Simulation summary

- layered hexagonal GaN alloyed with Fe (8.33% of the cation sublattice), flat layers imposed, stress-free, one quasi-random Ga44Fe4N48 cell: r2SCAN+rVV10 mean Bader charge of Ga 1.71 e, mean Bader charge of Fe 1.54 e, mean Bader charge of N -1.69 e
- zb-GaN:Sr,Ge with Sr on 4.17% and Ge on 4.17% of cation sites, stress-free, one quasi-random Ga44Sr2Ge2N48 cell: r2SCAN+rVV10 mean Bader charge of Ga 1.65 e, mean Bader charge of Ge 2.04 e, mean Bader charge of Sr 1.41 e, mean Bader charge of N -1.65 e
- GaN in the flat-layer P6_3/mmc-type hexagonal structure (planarity imposed), with Be on 8.33% and Ge on 8.33% of cation sites, stress-free, one quasi-random Ga40Be4Ge4N48 cell: r2SCAN+rVV10 mean Bader charge of Ga 1.70 e, mean Bader charge of Be 1.74 e, mean Bader charge of Ge 2.13 e, mean Bader charge of N -1.74 e
- anion-substituted WZ GaN ([As] = 4.17% of anions), stress-free, Ga48N46As2 cell: r2SCAN+rVV10 mean Bader charge of Ga 1.63 e, mean Bader charge of N -1.66 e, mean Bader charge of As -1.06 e
- antipolar orthorhombic (Pbca) Hf0.25Zr0.75O2 with Ga on 6.25% of the cation sites and compensating vacancies on 1.56% of the O sites, stress-free, one quasi-random Zr23Hf7Ga2O63 cell: r2SCAN+rVV10 mean Bader charge of Ga 2.00 e, mean Bader charge of Zr 2.69 e, mean Bader charge of Hf 2.73 e, mean Bader charge of O -1.35 e
- GaN in the flat-layer P6_3/mmc-type hexagonal structure (planarity imposed), with Sr on 4.17% and Hf on 4.17% of cation sites, stress-free, one quasi-random Ga44Sr2Hf2N48 cell: r2SCAN+rVV10 mean Bader charge of Ga 1.69 e, mean Bader charge of Sr 1.41 e, mean Bader charge of Hf 2.39 e, mean Bader charge of N -1.71 e
- GaN in the flat-layer P6_3/mmc-type hexagonal structure (planarity imposed), with Sr on 12.5% and Sn on 12.5% of cation sites, stress-free, one quasi-random Ga36Sr6Sn6N48 cell: r2SCAN+rVV10 mean Bader charge of Ga 1.65 e, mean Bader charge of Sn 2.09 e, mean Bader charge of Sr 1.43 e, mean Bader charge of N -1.68 e
- GaN in the flat-layer P6_3/mmc-type hexagonal structure (planarity imposed), with Mg on 8.33% and Hf on 8.33% of cation sites, clamped to the wurtzite phase's (0001) plane at +2% biaxial strain, one quasi-random Ga40Mg4Hf4N48 cell: r2SCAN+rVV10 mean Bader charge of Ga 1.69 e, mean Bader charge of Mg 1.71 e, mean Bader charge of Hf 2.36 e, mean Bader charge of N -1.75 e